According to RPBE on rescaled r2SCAN geometries, interstitial C paired with interstitial N in Cu [Fm-3m] (108-atom host supercell, solutes separated by 2.81 Å, 2 host atoms adjacent to both, 6 copper atoms around C and 6 around N) (remark: not checked against measurements) has a binding energy of the complex (positive if association is favoured) of -0.307 eV.